DFT results

Within HSE06, Ca on Ga's site next to Hf on Ga's site in β-Ga2O3 (C2/m) (charge +1, spin 1/2, on the Ga site with 6 O at a mean 2.00 Å and the Ga site with 6 O at a mean 2.00 Å, about C1 symmetry, nucleus: O with 2 Ga at 1.91 to 2.07 Å and 1 Ca at 2.29 Å, with the most spin) is found to have a ¹⁷O isotropic hyperfine coupling constant of -55.1 MHz, an electron–nuclear dipolar coupling constant T for ¹⁷O (A∥ = A_iso + 2T) of -125 MHz, an oxygen-17 quadrupole coupling constant (QCC) of -14.1 MHz, an EFG asymmetry parameter η of 0.59, an atomic spin population (Voronoi partitioning) of 0.845 electrons and a s-projected spin magnetization within the atom's PAW sphere of 0.013 electrons. Within rev-vdW-DF2//r²SCAN+rVV10, the ligand transfer F* + TiCl4 → Cl* + TiFCl3, which hands Cl to a top Hf atom (originally bonded to 5 F and 3 O; already with 2 Cl in place of as many F; already 2.8 Å from its original site) on F-covered monoclinic HfO2(-111), 18.3 F atoms/nm² (1.31 nm² cell) (remark: r2SCAN+rVV10 missed its lab check on barriers; a higher saddle may lie on the way; a ligand has nearly transferred in the adsorbed state; a lower path may exist; a more strongly bound state lies off this path; includes a rearrangement after desorption; the barrier may be largely the molecule's release from another site; the starting surface has a lower form; the surface is metastable, as it has a lower form) is found to have a highest overall barrier between any state and a later state, with the desorption step counted of 1.40 eV. Within ωB97M-V/SMD//B3LYP-D4, the aqueous-phase HF attack that cleaves the Hf–O bond of the Hf-silicate model cluster Hf(OSiH3)2(OH)-OSiH3 (3 further explicit waters, etchant at 1 mol/L, a path on which the metal first binds the new group) (remark: this method missed its lab check; includes the metal's uptake of water; the metal may hold too few waters; forms with a further bridge, which can be much lower, were left out) is found to have a Gibbs free energy of the product complex relative to the separated reactants at 25 °C of -69.5 kJ/mol. The etch reaction FeCl2(s) + Hhfac(g) → FeCl(hfac)(g) + HCl(g) of FeCl2 in its bulk form (C2/m) was studied in r²SCAN+rVV10, where its overall reaction energy, normalised to the number of atoms removed equals 1.71 eV.